Computed values

hafnium tin titanium oxide (HfSnTi₂O₈) (P2)
functional: PBE
enthalpy of formation: -2.76 eV/atom

intermetallic Zr₂Ni₂In (P4/mbm)
functional: LDA
remark: doubtful: it includes the strain energy of another functional's geometry
enthalpy of formation: -0.58 eV/atom

bismuth cobalt iron oxide (Bi₂CoFeO₆) (R3)
functional: RPBE
remark: doubtful: it includes the strain energy of another functional's geometry
enthalpy of formation: -0.95 eV/atom

ordered Ge₀.₆₂₅Si₀.₃₇₅ (Pmm2)
functional: PBE
remark: doubtful: it includes the strain energy of another functional's geometry
enthalpy of formation: 0.03 eV/atom

TaSi₅C₆ (P31m)
functional: LDA
remark: doubtful: it includes the strain energy of another functional's geometry
enthalpy of formation: -0.05 eV/atom

scandium manganese iron silicide (Sc₂MnFeSi₂) (P4̄m2)
functional: SevenNet-l3i5 (machine-learned potential)
enthalpy of formation: -0.63 eV/atom

calcium lead tin oxide (CaPbSn₂O₆) (P4/mmm)
functional: PBEsol
enthalpy of formation: -1.82 eV/atom

In4GaPAs4 (I-4m2)
functional: PET-OMAD-S (machine-learned potential)
enthalpy of formation: -0.21 eV/atom

AgCu5Al2 (R-3m)
functional: rev-vdW-DF2
enthalpy of formation: -0.11 eV/atom

CoPdNiSi6 (Imm2)
functional: PBEsol
enthalpy of formation: -0.46 eV/atom

intermetallic Er₁₀CoGa₅ (Fmm2)
functional: PBE
enthalpy of formation: -0.44 eV/atom

zinc osmium arsenide (ZnOsAs₂) (R3m)
functional: PBEsol
enthalpy of formation: 0.41 eV/atom

lutetium cobalt oxide (Lu₃CoO₆) (Cmc2₁)
functional: PBE+U
enthalpy of formation: -3.38 eV/atom

scandium mercury indium carbide (ScHgInC₂) (P4̄m2)
functional: PBEsol
enthalpy of formation: 0.93 eV/atom

ordered In₁.₅Al₁.₅N₂As (P3m1)
functional: PBE+D3(BJ)
enthalpy of formation: -0.49 eV/atom

ordered MoS₀.₅Se₁.₅ (P3̄m1), P3̄m1 ordered phase, 5% dissimilar pairs
functional: r2SCAN+rVV10
enthalpy of formation: -0.83 eV/atom